At the PBE level, the (1 1 0) surface plane of AgLiF2 [I-42d] (7.3 Å film) shows an average nearest-neighbour interatomic distance of 1.916 angstrom, a separation of the film's two opposite outermost atomic planes of 6.330 angstrom and a shortest interatomic distance of 1.781 angstrom.
At the PBE level, the (11-20) surface plane of AlNb2C MAX phase [P6_3/mmc] (6.2 Å film) shows an average nearest-neighbour interatomic distance of 2.255 angstrom, a separation of the film's two opposite outermost atomic planes of 4.608 angstrom and a shortest interatomic distance of 2.055 angstrom.
At the rev-vdW-DF2 level, a sheet of GeBiSbSe4 [R3m] (2 layers) shows an average nearest-neighbour interatomic distance of 2.812 angstrom, a thickness between the outermost atoms of 23.73 angstrom and an average interlayer spacing of 13.18 angstrom.
At the PBE level, the (0 0 1) surface plane of C54 TiSi2 (6.4 Å film) shows an average nearest-neighbour interatomic distance of 2.541 angstrom, a separation of the film's two opposite outermost atomic planes of 4.318 angstrom and a shortest interatomic distance of 2.519 angstrom.
At the PBEsol level, the (11-20) surface of CoRu [R-3m] (5.2 Å film) shows an average nearest-neighbour interatomic distance of 2.439 angstrom, a separation of the film's two opposite outermost atomic planes of 3.638 angstrom and a shortest interatomic distance of 2.426 angstrom.
According to PBE, the (11-20) surface plane of ZnCo3Si5 [P3m1] (5.7 Å film) has an average nearest-neighbour interatomic distance of 2.314 angstrom, a separation of the film's two opposite outermost atomic planes of 4.293 angstrom and a shortest interatomic distance of 2.282 angstrom.
At the PBEsol level, the (11-20) surface plane of CuPt-ordered In2AsSb (6.7 Å film) shows an average nearest-neighbour interatomic distance of 2.682 angstrom, a separation of the film's two opposite outermost atomic planes of 5.198 angstrom and a shortest interatomic distance of 2.614 angstrom.
According to PBEsol, the (1 0 0) surface plane of Sn3Mg2O8 [C2/m] (4.9 Å film) has an average nearest-neighbour interatomic distance of 1.971 angstrom, a separation of the film's two opposite outermost atomic planes of 3.104 angstrom and a shortest interatomic distance of 1.905 angstrom.
At the PBE level, the (11-20) surface plane of Bi-I (13.7 Å film) shows an average nearest-neighbour interatomic distance of 3.058 angstrom, a separation of the film's two opposite outermost atomic planes of 11.29 angstrom and a shortest interatomic distance of 3.053 angstrom.
According to LDA, the (0 1 0) surface plane of ZnCd2S2Se [Cm] (8.0 Å film) has an average nearest-neighbour interatomic distance of 2.342 angstrom, a separation of the film's two opposite outermost atomic planes of 6.621 angstrom and a shortest interatomic distance of 2.224 angstrom.
According to LDA, the (11-20) surface plane of CsICl2 [R-3m] (12.0 Å film) has an average nearest-neighbour interatomic distance of 2.764 angstrom, a separation of the film's two opposite outermost atomic planes of 9.271 angstrom and a shortest interatomic distance of 2.532 angstrom.
According to r²SCAN, the (1 0 0) surface plane of MoVTi2N2 [Imm2] (8.0 Å film) has an average nearest-neighbour interatomic distance of 1.979 angstrom, a separation of the film's two opposite outermost atomic planes of 6.429 angstrom and a shortest interatomic distance of 1.846 angstrom.